## gaseous Ru(allyl)2, name: bis(allyl)ruthenium
B2GP-PLYP-D3(BJ)//ωB97X-D3(BJ) results
remark: a ground state's spin is unsure
singlet–triplet electronic energy gap (ET − ES): 0.31 eV

## Hf5Sn4 in P6_3/mcm, r2SCAN structure
PBEsol results
ballistic conductance per unit area across the (0001) plane: 0.434 ×10¹⁵ S/m²
ballistic conductance per unit area across the (10-10) plane: 0.243 ×10¹⁵ S/m²
ballistic conductance per unit area across the (11-20) plane: 0.247 ×10¹⁵ S/m²
ballistic conductance per unit area across the (10-11) plane: 0.383 ×10¹⁵ S/m²

## gas-phase ligand exchange between NbF5 and SiH2Cl2 to form NbHF4 and SiHCl2F
ωB97M-V//ωB97X-D3(BJ) results
Eckart tunneling correction factor for the highest transition state at 100 °C: 1
Eckart tunneling correction factor for the highest transition state at 200 °C: 1
Eckart tunneling correction factor for the highest transition state at 300 °C: 1
Eckart tunneling correction factor for the highest transition state at 400 °C: 1

## CoSi in P213, (100) surface, outer planes as cut: Si/Co/Co/Si at depths of 0.0/0.1/1.3/1.4 Å
optB88-vdW//rev-vdW-DF2 results
remark: not checked against measurements
vacuum work function: 4.9 eV
experiment: CoSi (P213): work function = 4.87 eV (polycrystal)

## gaseous Mo(C2H4)(CO)2⁻, doublet, anion of: dicarbonyl(ethylene)molybdenum
ωB97X-D3(BJ) results
Hirshfeld charge of the molybdenum atom: 0.26 e
q_Hirshfeld(C2H4): -0.49 e
minimum Hirshfeld fragment charge of one carbonyl ligand: -0.42 e
highest q_Hirshfeld among the carbonyl ligands: -0.34 e
Hirshfeld spin density on Mo: 0.67
Hirshfeld spin population on the ethylene ligand: 0.07

## rutile tin dioxide in P4_2/mnm, Mg_Sn, charge +1, spin 3/2, about Cs symmetry, nucleus: Sn with 6 O at 2.02 to 2.08 Å, 3.61 Å from the atom with the most spin, mean of 2 alike
PBEsol on HSE06 geometries results
remark: a lower, rearranged state exists; the ground state is unsure; not a gapped ground state in this method; the isotropic part lacks core polarization
a_iso(¹¹⁹Sn): 19.6 MHz
anisotropic ¹¹⁹Sn hyperfine coupling constant b (A∥ = a + 2b): -0.29 MHz

## otherwise H-covered 4H-SiC(000-1), reaction SiCl2(g) + CH3* → CH2(SiHCl2)* (insertion in a surface bond) at a surface C atom, a neighbouring C bears H, 0.98 nm² cell
transition-state theory on r²SCAN+rVV10 results
remark: not checked against measurements
log10 of the number of barrier crossings per second per free site from the gas at 1 Torr, 1100 °C: -3.2
log10 of the number of barrier crossings per second per free site from the gas at 1 Torr, 1350 °C: -2.3
log10 of the number of barrier crossings per second per free site from the gas at 1 Torr, 1600 °C: -1.6
log10(k/s⁻¹) from the adsorbed state at 1100 °C: 6.1

## rutile germanium dioxide in P4_2/mnm, As_Ge, charge +1, no free-carrier scattering, 1e20 defects/cm³, 300 K, relaxation-time approximation
HSE06 (partly with r²SCAN force constants) + T-matrix and Boltzmann transport results
remark: the same calculation in r2SCAN missed its lab check on dopants that give free carriers; the defect's scattering is probably a little low; the change in the bonds probably reaches beyond the atoms calculated
phonon frequency at 50% thermal conductivity accumulation: 4.0 THz
MFP below which phonons contribute 50% of the lattice thermal conductivity: 72 nm